Computed values

HF adsorbed on amorphous Si3N4 with 4.3 NH2 and 4.3 NH per nm², coverage 0.86 per nm², intact
functional: r²SCAN+rVV10
remark: one small patch, and a learned potential made the glass; the surface is metastable, as it has a lower form
shortest hydrogen bond (F-H···N, from the adsorbate's H to the acceptor): 1.52 Å
largest change in F-H bond length on adsorption: 0.091 Å

lanthanum-doped tetragonal ZrO2 (space group P42/nmc) with La on 18.8% of its cation sites and compensating vacancies on 4.69% of its O sites, stress-free, one quasi-random Zr26La6O61 cell
functional: HSE06 on r²SCAN+rVV10 geometries
remark: the same calculation in r2SCAN+rVV10 missed its lab check; the tetragonal cell is distorted, and is tetragonal only on average; nearer to cubic than to tetragonal
energy relative to the monoclinic phase: -77.0 meV per formula unit

O⁻ production by DEA to gas-phase MoOCl3 with MoCl3 as the neutral fragment
functional: ωB97M-V//ωB97X-D3(BJ)
remark: not checked against measurements; unsure, as CCSD(T) disagrees
thermochemical threshold energy at 0 K: 4.34 eV

Ge monolayer on Si(001)-(2×1), bare except at the reaction site, reaction SiH2Cl* → SiHCl* + H* (decomposition of an adsorbed fragment; the group's H moves to a surface Ge atom that is three or more bonds from its site, and its Si atom bonds to a surface Ge atom that is three or more bonds from its site) at the two atoms of one dimer (Ge-SiH2Cl and Ge-Cl), 2.36 nm² cell
functional: transition-state theory on rev-vdW-DF2//r²SCAN+rVV10
remark: r2SCAN+rVV10 missed its lab check on barriers; a lower path may exist; a state with two lone dangling bonds may have a lower, spin-polarized form
log10 of the rate constant of crossing the barrier in s⁻¹ (400 °C): -2.9
log10 of the rate constant of crossing the barrier in s⁻¹ (600 °C): 0.5
log10 of the rate constant of crossing the barrier in s⁻¹ (800 °C): 2.7
log10 of the rate constant of crossing the barrier in s⁻¹ (1000 °C): 4.1

methylated amorphous SiO2 as a model for SiOCH, with 2.8 Si–CH3 nm⁻² and 1.4 OH nm⁻², reaction O-H* + SiMe(NMe2)3 → O-SiMe(NMe2)2* + HNMe2 (SiMe(NMe2)3 = tris(dimethylamino)(methyl)silane), 1.45 nm² cell, gas at 10 Pa
functional: transition-state theory on rev-vdW-DF2//r²SCAN+rVV10
remark: this method missed its lab check on sticking probabilities; one patch of a glass that a learned potential made; the slab may have a lower form
Arrhenius activation energy of the reaction from the adsorbed state (250 °C): 0.64 eV
log10 of the rate constant of the reaction from the adsorbed state in s⁻¹ (250 °C): 4.5
log10 of the reverse rate constant in s⁻¹ (250 °C): -1.3
log10 of the reaction probability per collision (250 °C): -6.9

the reaction PFO* → PO* + F* on Ir(111)
functional: r²SCAN+rVV10//rev-vdW-DF2
remark: the same calculation in rev-vdW-DF2 missed its lab check
activation barrier from the adsorbed reactant: 1.11 eV

Si, As–Ga complex (As_Si–Ga_Si), charge 0, atom: As with 3 Si at 2.40 Å and 1 Ga at 2.49 Å, part of the defect
functional: r²SCAN ΔSCF
remark: such values missed their lab check; one k-point can split like atoms by about 0.3 eV
core-level As 3d binding-energy shift (relative to As on Si's site at charge +1): -0.68 eV
initial-state part of the As 3d shift (relative to As on Si's site at charge +1): -0.71 eV
final-state (screening) part of the As 3d shift (relative to As on Si's site at charge +1): 0.03 eV

free-standing α-Al2O3(11-20) slab (corundum, R-3c) with 6 cation layers, indexed on a 4.8 × 4.8 × 13.0 Å cell, with 2 × (O replaced by NH) on each face per 36 Å² cell
functional: one-shot HSE06 on r²SCAN+rVV10 orbitals and geometries
remark: not checked against measurements; sensitive to the arrangement of H
change in ionisation energy from the bare film (from the bulk band edge, mean of both faces): -2.19 eV